{"compound": "BeLi2O2", "space_group": "Pbcn", "method": "r2SCAN", "rigidity modulus [GPa]": 75, "elastic modulus [GPa]": 183}
{"compound": "LiTe2Cl3", "space_group": "C2/m", "method": "r²SCAN+D4", "average volume per atom [Å³/atom]": 29.2}
{"compound": "IrMg2H4", "space_group": "I4/mmm", "method": "r2SCAN", "net spin moment [μB/atom]": 0.00}
{"compound": "AgSbP2S6", "space_group": "P21", "method": "HSE06", "theoretical minimum direct band gap [eV]": 2.58}